Calculated properties

In experiments on HfS2 (P-3m1), the band gap is 1.96 eV (n-type). With HSE06@PBE, we obtain for a sheet of 1T-HfS2 (P-3m1) (1 layer) a theoretical band gap of 2.13 eV.
As measured, bulk Se0.5Te0.5 (alloy, P3121) has an optical gap of 0.75 eV (approximate, nominal composition, optical absorption). Calculations on the (100) surface of TeSe (C2) (11.0 Å film) with PBEsol yield a theoretical band gap of 0.63 eV.